{"compound": "At₂Ba₇H₁₂", "space_group": "#174", "method": "DFT (r2SCAN)", "electron DOS mass mde [m_0]": 3.6, "CB effective density of states at 300 K [cm^-3]": 1.7e+20, "energy of the next conduction band above the lowest one [eV]": 0.06, "effective mass of holes [m_0]": 1.6, "hole DOS effective mass [m_0]": 3.4, "valence-band effective DOS at 300 K [cm^-3]": 1.6e+20}
{"compound": "F₈MoNa₂Y", "space_group": "#10", "method": "r²SCAN+U", "electron DOS mass mde [m_0]": 9.4, "CB effective density of states at 300 K [cm^-3]": 7.3e+20, "energy of the next same-spin conduction band above the lowest conduction band [eV]": 0.28, "effective mass of holes [m_0]": 17, "hole DOS effective mass [m_0]": 20, "valence-band effective DOS at 300 K [cm^-3]": 2.2e+21}
{"compound": "P₂S₇Zn₂", "space_group": "#5", "method": "DFT (r2SCAN)", "electron DOS mass mde [m_0]": 1.1, "CB effective density of states at 300 K [cm^-3]": 2.7e+19, "energy of the next conduction band above the lowest one [eV]": 0.31, "effective mass of holes [m_0]": 2.0, "hole DOS effective mass [m_0]": 4.4, "valence-band effective DOS at 300 K [cm^-3]": 2.3e+20}
{"compound": "CeCs₃F₆", "space_group": "#225", "method": "r²SCAN+U", "electron DOS mass mde [m_0]": 0.42, "CB effective density of states at 300 K [cm^-3]": 6.9e+18, "energy of the next same-spin conduction band above the lowest conduction band [eV]": 0.72, "separation between Ec↑ and Ec↓ [eV]": 0.02, "hole DOS effective mass [m_0]": 28, "valence-band effective DOS at 300 K [cm^-3]": 3.6e+21}
{"compound": "AgNaRb₂Se₂", "space_group": "#72", "method": "r²SCAN+rVV10", "electron DOS mass mde [m_0]": 0.23, "CB effective density of states at 300 K [cm^-3]": 2.8e+18, "energy of the next conduction band above the lowest one [eV]": 1.33, "effective mass of holes [m_0]": 1.5, "hole DOS effective mass [m_0]": 2.3, "valence-band effective DOS at 300 K [cm^-3]": 8.6e+19}
{"compound": "CuO₃Ra₂", "space_group": "#71", "method": "DFT (r2SCAN)", "electron DOS mass mde [m_0]": 3.2, "CB effective density of states at 300 K [cm^-3]": 1.4e+20, "energy of the next same-spin conduction band above the lowest conduction band [eV]": 1.10, "effective mass of holes [m_0]": 0.62, "hole DOS effective mass [m_0]": 1.9, "valence-band effective DOS at 300 K [cm^-3]": 6.6e+19}
{"compound": "KNiO₄Pa", "space_group": "#74", "method": "r²SCAN+U", "electron DOS mass mde [m_0]": 16, "CB effective density of states at 300 K [cm^-3]": 1.6e+21, "energy of the next same-spin conduction band above the lowest conduction band [eV]": 0.00, "effective mass of holes [m_0]": 12, "hole DOS effective mass [m_0]": 11, "valence-band effective DOS at 300 K [cm^-3]": 8.6e+20}
{"compound": "CuOSY", "space_group": "#4", "method": "DFT (r2SCAN)", "electron DOS mass mde [m_0]": 1.1, "CB effective density of states at 300 K [cm^-3]": 2.7e+19, "energy of the next conduction band above the lowest one [eV]": 0.00, "effective mass of holes [m_0]": 2.2, "hole DOS effective mass [m_0]": 3.8, "valence-band effective DOS at 300 K [cm^-3]": 1.8e+20}